Simulation summary

formula & symmetry & theory & bulk modulus B0 [GPa] \\
\hline
Sc₂InAlN₄ & R3m & GGA-PBEsol & 213 \\
HgZn₅Te₆ & C222 & GGA-PBEsol & 49 \\
Nb3Mo3CuAl & R3 & GGA-PBEsol & 208 \\
Zr₂Ta₂Pt & I4/mmm & PET-OMAD-S (machine-learned potential) & 154 \\